[r²SCAN+rVV10] clean (111) surface of platinum, dicarbonyl(cyclopentadienyl)(ethyl)ruthenium adsorbed, 1.07 nm² of surface per supercell (remark: its electronic state is in doubt): difference in cell dipole moment, after minus before adsorption (positive if its positive end points outward) = 0.77 e Å, adsorbate-induced work function shift = -1.30 eV, ZPE correction to the adsorption energy = -0.01 eV, entropy of adsorption in the harmonic approximation at 250 °C and 1 bar = -219 J/(mol K)
[DFT (r2SCAN)] rs-GaN with 8.33 cation% Ca and 8.33 cation% Ti, σ = 0, single SQS configuration, Ga40Ca4Ti4N48 (remark: the same calculation in r2SCAN+rVV10 missed its lab check): ΔE relative to wurtzite = 667.7 meV per formula unit
[r²SCAN+rVV10] pristine am-InGaZnO4 surface, surface Zn atom (bonded to H and 3 O; 1.7 Å below the adsorbate-free surface's top heavy atom) beside intact adsorbed SiHMe3, coverage = 0.86/nm2 (remark: one small patch, and a learned potential made the glass; at best metastable, as a reacted form is lower): bonded Zn–H distance = 1.74 Å, minimum bond distance r_min(Zn–O) = 1.89 Å, longest Zn-O bond distance = 2.01 Å
[scalar-relativistic Hartree-Fock] isolated neutral N–Cs atom pair, ΔE = E_pair − ΣE_atom, lowest electronic state identified (remark: not checked against measurements): interaction potential at an internuclear distance of 0.2 Å = 7116.5 eV, interaction potential at an internuclear distance of 0.25 Å = 4395.2 eV, interaction potential at an internuclear distance of 0.3 Å = 2902.2 eV, interaction potential at an internuclear distance of 0.35 Å = 2026.2 eV, interaction potential at an internuclear distance of 0.4 Å = 1464.5 eV, interaction potential at an internuclear distance of 0.45 Å = 1074.6 eV
[rev-vdW-DF2//r²SCAN+rVV10] HfF4 (100) surface, reaction Hf(C2H5)2* + F* + C2H6(g) → Hf(C2H5)3* + HF(g) at a top Hf atom (originally bonded to 6 F), periodic surface cell, 1.52 nm² in area (remark: not checked against measurements): reaction energy for uptake of the ligand = 3.01 eV
[ωB97M-V/SMD//B3LYP-D4] Si–N bond cleavage in Si(NH2)F2-NHSiH3 (silicon nitride cluster model) via acid hydrolysis with aqueous H3O⁺, extra explicit waters: 3, etchant: 1 M, mechanism: associative (remark: this method missed its lab check; probably overstates the barrier, as another protonated group would leave first; ωB97M-V's Si-N barriers are far below those from measured etch rates): contribution of the gas-phase electronic energy to Δ‡G at T = 25 °C = 39.6 kJ/mol, continuum solvation correction ΔΔG_solv to the free-energy barrier at 25 °C = 11.1 kJ/mol, zero-point energy contribution to the Gibbs free energy of activation at 25 °C = -7.3 kJ/mol, ΔH‡_thermal (25 °C, excl. ZPE) = -0.4 kJ/mol, entropic contribution (−TΔS‡) to the Gibbs free energy of activation at 25 °C = -0.5 kJ/mol
[r²SCAN-D4//PBE0-D3(BJ)] the gas-phase reaction AsH2(NMe2) → AsH3 + MeN=CH2 (remark: not checked against measurements): enthalpy of activation at 298 K (one step) = 313.3 kJ/mol
[transition-state theory on rev-vdW-DF2//r²SCAN+rVV10] H-covered Si0.5Ge0.5(100) surface (2×1, 1 H on each dimer atom), etch step (*GeH)(*Si)2SiH + HF(g) → (*Si)2SiHF + *GeH2 (HF breaking the Si-Ge dimer bond), central Si, starting bonds to H/Si/Si/Ge = 1.49/2.35/2.36/2.46 Å, dissociation of the 2.46 Å bond, 1.22 nm² per cell (remark: r2SCAN+rVV10 missed its lab check on barriers; one random arrangement of the alloy): log10 of the reaction rate per free site in s⁻¹ from the gas phase at 1 Torr and 25 °C = -14.8, log10 of the reaction rate per free site in s⁻¹ from the gas phase at 1 Torr and 250 °C = -6.9, log10 of the reaction rate per free site in s⁻¹ from the gas phase at 1 Torr and 600 °C = -2.6, common logarithm of the rate coefficient in s⁻¹ for crossing the barrier from the adsorbed state at 25 °C = -8.3
[rev-vdW-DF2] cyclo[CH(SiH)CHCHCHCH] adsorbed on Si-terminated CoSi2(111): smallest bond length between Si of the adsorbate and Co of the surface = 2.25 Å, minimum Si(ads)-Si(surf) bond distance = 2.39 Å, Si–H bond distance in the adsorbate = 1.50 Å, Si–C bond distance in the adsorbate = 1.95 Å, r_max(C–C), adsorbate-internal bonds = 1.49 Å
[ωB97M(2)//PBE0-D3(BJ)] gas-phase reaction Lu(NEtMe)3 → LuH(NEtMe)2 + MeN=CHMe (remark: not checked against measurements; the saddle lies below the separated products): enthalpy of activation at 298 K (one step) = 83.7 kJ/mol
[r²SCAN+rVV10] α-quartz SiO2(0001) with 9.7 F per nm², etch step (*O)2SiF2 + COF2(g) → (*O)SiF3 + *OCOF (COF2 breaking the Si-O back bond), 1.44 nm² cell (remark: charges from the smooth valence density): net Bader charge on the atoms originating from the gas, with the products adsorbed = -0.28 e
[PBE0-D3(BJ)/SMD//B3LYP-D4] Sn–O bond cleavage in Sn(OH)3-OSn(OH)3 (a cluster model of SnO2) by HF in aqueous solution, 3 additional explicit waters, etchant concentration 1 mol/L, via initial coordination of the entering group to the metal (remark: this method missed its lab check; includes the metal's uptake of water; the metal may hold too few waters; forms with a further bridge, which can be much lower, were left out): Gibbs free energy of the reactant complex relative to the separated reactants at 25 °C = -60.9 kJ/mol, first transition-state Gibbs energy referenced to infinitely separated reactants (tin–fluorine bond formation and 2 hydrogen transfers, 25 °C) = -37.4 kJ/mol, G_rel of the intermediate after coordination of a new non-water ligand to the metal and before bond cleavage (25 °C, reference: separated reactants) = -92.3 kJ/mol, G(TS2) − G(separated reactants) for the Sn–O bond-breaking step at 25 °C = -48.4 kJ/mol, product-complex free energy at 25 °C, referenced to the free reactants = -69.5 kJ/mol
[RPBE//rev-vdW-DF2] the reaction MoNF* → MoF* + N* on Mo/N-terminated β-Mo2N(001) (remark: the surface itself rearranges): energy barrier for the surface reaction from the adsorbed initial state = 0.88 eV
[transition-state theory on r²SCAN+rVV10] clean (0001) surface of ruthenium, reaction CH3S* → CH3* + S* at a full inhibitor layer of methanethiol (bound by MeSH → CH3S* + ½ H2; 6.3 per nm²), 1.57 nm² of surface per supercell (remark: this method missed its lab check on layers' densities and losses; the product can fall back, so it assumes a further step that takes 1 s; the products may lie far above their lowest places): log₁₀ of the net reaction rate per surface site (s⁻¹) at 150 °C, side reactions ignored = 1.1, log₁₀ of the net reaction rate per surface site (s⁻¹) at 250 °C, side reactions ignored = 0.9, log₁₀ of the net reaction rate per surface site (s⁻¹) at 350 °C, side reactions ignored = 0.7, log₁₀ of the net reaction rate per surface site (s⁻¹) at 450 °C, side reactions ignored = 0.6
[transition-state theory on HSE06-D3(BJ)//r²SCAN+rVV10] hydroxylated ZrO2(-111) in the monoclinic phase, with 4.5 bridging OH/nm², tricarbonyl(trimethylenemethane)ruthenium adsorbed on a full inhibitor layer of bis(dimethylamino)dimethylsilane (bound by SiMe2(NMe2)2 + H* → SiC4H12N* + C2H7N; 2.3 per nm²), 1.33 nm² supercell, gas pressure 10 Pa (remark: not checked against measurements; the reference layer relaxed to a lower form; with estimated vibrations): common logarithm of the fraction of sites occupied by the intact molecule at equilibrium at 250 °C, disregarding reactions = -10.4
[LAK] H on O's site in a stack of monoclinic HfO2(010) between TiN(001) electrodes, 9.9 Å from the electrode's outer plane at interface 1, in the monoclinic HfO2, at a site bonded to 3 Hf, 9.4×10¹³ per cm² (remark: one site in one model; not checked against measurements): ΔE_f at the gate-electrode Fermi level, H2 and O2 molecules as references = 5.89 eV
[scalar-relativistic MP2] an isolated pair of neutral Ge atoms, lowest electronic state found, classical scattering by the repulsive part of the potential, by centre-of-mass energy (remark: not checked against measurements): transport cross section at 100 eV = 3.66 Å², transport cross section at 300 eV = 2.34 Å²
[r²SCAN+rVV10] HNEtMe adsorbed on fluorinated monoclinic HfO2(-111), with 18.3 F per nm², coverage 0.76 per nm², intact (remark: the surface is metastable, as it has a lower form; a bond of the surface opens): shortest N_ads–Hf_surf bond distance = 2.29 Å, largest change in d(C–N) from the free to the adsorbed molecule = 0.038 Å, largest change in d(C–H) from the free to the adsorbed molecule = -0.015 Å
[ωB97M-V/SMD//B3LYP-D4] the aqueous cleavage of the Si-N bond of Si(NHSiH3)2F-NHSiH3 (a cluster model of silicon nitride) by HF with H3PO4, 3 further explicit waters, etchant at 1 mol/L, its parts already together, associative path (remark: this method missed its lab check): ΔG(INT3, adduct) vs. separated reactants at 25 °C = -22.0 kJ/mol, free energy of TS4 (2 hydrogen transfers) relative to the isolated reactants at 25 °C = -13.3 kJ/mol, relative Gibbs energy of intermediate 4 (adduct, 25 °C, separated reactants taken as zero) = -50.6 kJ/mol, Gibbs energy change from the separated reactants to the fifth transition state (Si–N bond rupture) at 25 °C = -15.3 kJ/mol, product-complex free energy at 25 °C, referenced to the free reactants = -48.2 kJ/mol
[LAK on r²SCAN geometries] GaN (P63mc) with Mg on 6.25% of the Ga sites (2.7×10²¹ cm⁻³), periodic array of neutral dopants, at the undoped r2SCAN lattice, no spin-orbit coupling (remark: not checked against measurements): shift due to doping of the lowest-energy minority-spin level arising from the splitting of the valence band maximum (VBM) = -0.272 eV, spectral weight of the lowest-energy component of the split valence band maximum in the minority-spin channel = 15 %, doping-induced shift of the second-lowest level of the split valence band edge (minority spin) = 0.162 eV, spectral weight of the 2nd-lowest sublevel of the split VB edge for minority spin = 82 %
[LAK] La on Zr's site in a stack of amorphous ZrO2 between TiN(001) electrodes with 5.2 more O per nm², 8.9 Å from the electrode's outer plane at interface 1, in the amorphous ZrO2, at a site bonded to 6 O, 8.6×10¹³ per cm² (remark: one site in one model; the charge is unsure): formal charge state of the defect at the electrode's E_F = -1 e
[r²SCAN+rVV10] ferroelectric Pca21 Hf0.5Zr0.5O2 with the Y_Hf–V_O pair at a head-to-tail 90° (011) domain wall, a twin that exchanges b and c, by the operation (a,c,b), cations ordered in planes that alternate along a, charge +1, defect at (0, 0, 0) and (0.25, -0.25, -0.25) of the non-polar parent's cell, 3-fold O site, one defect per 75 Å² of wall (remark: not checked against measurements; the periodic cell distorts the wall's potential step; the wall slides freely from some places; uncorrected for its images' field, which can attract the wall): defect–domain-wall binding energy (positive = attractive) = 0.635 eV
[r²SCAN+rVV10] GaN (wurtzite), Nd content 16.7% of cation sites, σ = 0, single SQS configuration, Ga40Nd8N48 (remark: not checked against measurements): kt² = 2.9 %
[hybrid DFT (HSE06)] zinc-blende BN, interstitial Ta (remark: a lower state may be missing; a further charge may be stable; this method missed its lab check): lower end of the stable charge-state range = -1 e